CaYAlO₄ (I4mm, No. 107)
functional: TASK
calculated band gap Eg: 5.09 eV

Cr₂S₂IBr (Pmm2, No. 25)
functional: r2SCAN+rVV10
mass density: 4.34 g/cc
ΔE vs. competing phases: 9 meV per atom
energy of cohesion: 3.73 eV atom⁻¹

CsCu₂F₇ (P4/mmm, No. 123), transition: Néel
functional: PBE+U linear response, Monte Carlo
Néel temperature from linear-response theory: 642 K

beta-Bi₂O₃
functional: r2SCAN+rVV10
calculated minimum direct band gap: 1.96 eV
lab value: band gap 2.58 eV (β, tetragonal)

Li4Mn5O12 (C2)
functional: r2SCAN+U
remark: the magnetic order is undecided
magnetic moment: 0.71 μB per atom

LiYSe₂ (R3̄m, No. 166)
functional: HSE06
calculated band gap Eg: 2.40 eV

BaNb₃Sn₅ (P6/mmm, No. 191), NM calculation
functional: r²SCAN
calculated band gap Eg: 0.00 eV

TlSbS₂ (P1̄, No. 2)
functional: r2SCAN+rVV10
shear modulus G: 10 GPa
Young's modulus E: 27 GPa

Mn₄NiSb₅ (P6̄m2, No. 187)
functional: r²SCAN
mass density: 7.12 g/cc
ΔE vs. competing phases: 25 meV per atom
energy of cohesion: 3.26 eV atom⁻¹
DOS at the Fermi level: 0.43 per eV per atom

ScTiTaNbCN₃ (P3m1, No. 156)
functional: r²SCAN
mass density: 8.28 g/cc
ΔE vs. competing phases: 22 meV per atom
energy of cohesion: 7.21 eV atom⁻¹
DOS at the Fermi level: 0.06 per eV per atom

AlHfTaO₆ (P3̄1c, No. 163)
functional: PBE
cell volume per atom: 11.2 Å³ per atom

MgWO₄ (F4̄3m, No. 216)
functional: r²SCAN
calculated band gap Eg: 5.64 eV
lab value: MgWO4 (wolframite, P2/c): band gap 4.06 eV (direct, optical absorption)

CsAgCu2Se2 (P-31m)
functional: PBE
mass density: 4.41 g/cc
ΔE vs. competing phases: 5 meV per atom
energy of cohesion: 3.06 eV atom⁻¹

NaBiF₆ (R3̄, No. 148)
functional: r2SCAN+rVV10
shear modulus G: 11 GPa
Young's modulus E: 28 GPa

Tc₃O₈Cl₂ (C2/m, No. 12)
functional: r2SCAN+rVV10
ΔHf: -1.37 eV atom⁻¹

MnTcI3Br3 (P1)
functional: r2SCAN+U
mass density: 4.53 g/cc